DFT results

Task: estimate the DFT (r2SCAN) result for the (001) surface of Ti5Co6Cu (Immm) (12.1 Å film).
Answer: surface energy per unit area 2.3 J/m²

Q: What does DFT-PBEsol give for the BaMg₂P₂O₈(101̄1) surface (P3̄) (4.0 Å thin film)?
A: The surface energy per unit area is 0.5 J/m².